First-principles data

Crystal	Symmetry	Functional	Result
Sc₄Bi₃Sb	P2/c, no. 13	r²SCAN+rVV10	field gradient Vzz (Sb) -0.06 ×10²¹ V/m²; field gradient's asymmetry (Sb) 1; quadrupole coupling size (Sb) 0.839 MHz; highest NQR line (Sb) 0.222 MHz
TiH₂Te₂	C2/m, no. 12	r²SCAN+rVV10	field gradient Vzz (Ti) -3.01 ×10²¹ V/m²; field gradient's asymmetry (Ti) 0.00; quadrupole coupling size (Ti) 18.0 MHz; highest NQR line (Ti) 3.86 MHz; field gradient Vzz (H) 3.22 ×10²¹ V/m²; field gradient's asymmetry (H) 0.00